According to transition-state theory on optB88-vdW//r2SCAN+rVV10 (no better than guessing on published processes), the initial uptake of tricarbonyl(trimethylenemethane)ruthenium after the inhibitor benzenethiol (100 Pa; a full layer wherever it stays) on bare Ru(0001) versus methylated amorphous SiO2 (a model of SiOCH), with 2.8 Si-CH3 and 1.4 OH per nm² (precursor at 10 Pa) (remark: r2SCAN+rVV10 missed its lab check on sticking probabilities; first steps on ideal surfaces, not a film's selectivity; one patch of a glass that a learned potential made; the slab may have a lower form; this approach missed its lab check on selectivity; uptake on Ru(0001) is rough; uptake on SiOCH may be too low) has a log10 uptake rate on Ru(0001) minus log10 uptake rate on SiOCH at 150 °C of -0.1.